Calculated properties

Within TASK, Mn3CoNi4 in P4/mmm (-1.5% biaxial strain in the (001) plane) is found to have an average DOS within approximately ±0.2 eV of the Fermi level of 0.506 states/eV per atom, a spin polarisation in the vicinity of the Fermi level of -49.80 % and a largest local magnetic moment (spin contribution) of 3.647 μB.
cubic Rb2MgMnF6 in No. 225 (no spin) was studied in r²SCAN, where its average volume per atom equals 13 Å3/atom.
monoclinic Ta2MoWSi2C6 in No. 8 (+2.4% biaxial strain in the (001) plane) was studied in vdW-DF-cx, where its average DOS within approximately ±0.4 eV of the Fermi level equals 0.434 states/eV per atom.
cubic Ge7C in No. 215 (+0.8% biaxial strain in the (111) plane) was studied in CHGNet 0.3.0 (machine-learned potential), where its energy relative to the unstrained structure equals 0.255 meV atom⁻¹ and its mean in-plane stress (negative in compression) equals 0.290 GPa.
Within HSE03, monoclinic La3Ru2Al3 in No. 12 is found to have a calculated electronic band gap of 0.0 eV.
monoclinic Zr3W3C5 in No. 8 (+2% biaxial strain in the (001) plane, other dimensions held) was studied in GGA-PBEsol, where its average DOS within approximately ±0.4 eV of the Fermi level equals 0.385 states/eV per atom, its energy relative to the unstrained structure equals 15.64 meV atom⁻¹ and its mean in-plane stress (negative in compression) equals 10.23 GPa.
monoclinic Li4NiPtSe4 in No. 8 was studied in evGW0@PBEsol, where its calculated electronic band gap equals 1.2 eV.
Within vdW-DF-cx, monoclinic Y2Pd5PtSi in No. 8 (remark: doubtful: it includes the strain energy of another functional's geometry) is found to have an E_form of -0.9 eV/atom.
Within HSE06, monoclinic CuGaTeS in No. 9 (-2% biaxial strain in the (001) plane) is found to have a calculated electronic band gap of 1.8 eV.
monoclinic Mg2SnCdSe4 in No. 12 was studied in GGA-PBEsol, where its average volume per atom equals 22 Å3/atom.
Within PET-OMat-S (machine-learned potential), MgTi2TaO6 in R3 (+1.6% biaxial strain in the (0001) plane) is found to have an average volume per atom of 11 Å3/atom.
HgB4O7 in Cmcm was studied in SevenNet-0 (machine-learned potential), where its lowest optical-branch frequency at the BZ center (negative for an imaginary mode) equals 55.08 cm-1.